Task: estimate the PBEsol on rescaled r²SCAN geometries result for Cl at a vacancy trap on the Mo sublattice of MoP (molybdenum phosphide) in P-6m2 (2 Mo and 6 P around the chlorine atom) (remark: not checked against measurements).
Answer: binding energy of interstitial chlorine to the vacancy excluding ZPE (positive for attraction) 3.71 eV and vacancy trap binding energy for the chlorine interstitial (attraction positive, r2SCAN ZPVE included) 3.73 eV

Q: What does optB88-vdW on rev-vdW-DF2 geometries give for an ordered monolayer of the phosphonic acid C2H7O3P (R-PO(OH)2 → RPO3H* + ½ H2, R = ethyl) on Au(111) (clean surface) (remark: not checked against measurements; without the herringbone reconstruction; a small difference, which magnifies errors)?
A: The energy change per molecule added on taking the packing density from 3.43 to 3.92 per nm² (negative if energy is released) is -0.7 eV and the energy change per molecule added on taking the packing density from 3.92 to 4.58 per nm² (negative if energy is released) is -1.0 eV.